{"compound": "Zn7S2Se2Te3", "space_group": "C2/m", "system": "on the lattice of Sn7S2Se2Te3", "method": "r2SCAN", "frequency of the lowest Γ-point optical mode (negative values denote imaginary frequencies) [cm-1]": -87.83}
{"compound": "CuIn2AsTe2", "space_group": "#119", "method": "PET-OMAD-S (machine-learned potential)", "frequency of the lowest Γ-point optical mode (negative values denote imaginary frequencies) [cm-1]": 41.82}
{"compound": "TaNbCo4Al6", "space_group": "#139", "system": "-0.5% biaxial strain in the (100) plane", "method": "PET-OMAD-S (machine-learned potential)", "frequency of the lowest Γ-point optical mode (negative values denote imaginary frequencies) [cm-1]": 119.7}
{"compound": "Fr2PIBr4", "space_group": "#107", "method": "r2SCAN", "frequency of the lowest Γ-point optical mode (negative values denote imaginary frequencies) [cm-1]": 27.44, "average ε∞": 3.364, "static refractive index n(0) averaged over directions": 1.834, "birefringence (ne − no)": -0.142}
{"compound": "MnPd7", "space_group": "Fm-3m", "system": "on the lattice of MnFe7", "method": "HSE06", "frequency of the lowest Γ-point optical mode (negative values denote imaginary frequencies) [cm-1]": 112.8}
{"compound": "Ba2Cd2O2SeTe", "space_group": "#156", "system": "on the lattice of Ba2Zn2O2SeTe", "method": "r2SCAN", "frequency of the lowest Γ-point optical mode (negative values denote imaginary frequencies) [cm-1]": 46.09, "average ε∞": 5.331, "static refractive index n(0) averaged over directions": 2.309}
{"compound": "Ti2Ru3Sb2", "space_group": "#160", "method": "PBEsol", "frequency of the lowest Γ-point optical mode (negative values denote imaginary frequencies) [cm-1]": 116.5}
{"compound": "Au2CdI4", "space_group": "#121", "system": "on the lattice of Ag2CdI4", "method": "PBEsol", "frequency of the lowest Γ-point optical mode (negative values denote imaginary frequencies) [cm-1]": 18.25}
{"compound": "NiAlP", "space_group": "#216", "method": "MACE-MPA-0 (machine-learned potential)", "frequency of the lowest Γ-point optical mode (negative values denote imaginary frequencies) [cm-1]": 221.7}
{"compound": "Ta2V2W3", "space_group": "#166", "method": "SevenNet-0 (machine-learned potential)", "frequency of the lowest Γ-point optical mode (negative values denote imaginary frequencies) [cm-1]": 79.67}
{"compound": "Al2Te3", "space_group": "R-3m", "method": "rVV10", "frequency of the lowest Γ-point optical mode (negative values denote imaginary frequencies) [cm-1]": -74.15}
{"compound": "ilmenite-type MgGeO3", "space_group": "R-3", "method": "r2SCAN+D3(BJ)-ATM", "frequency of the lowest Γ-point optical mode (negative values denote imaginary frequencies) [cm-1]": 206.2, "average ε∞": 3.372, "static refractive index n(0) averaged over directions": 1.836, "birefringence (ne − no)": -0.081, "measured": "MgGeO3 (phase not stated): refractive index = 1.741 (at 589 nm, least principal value)"}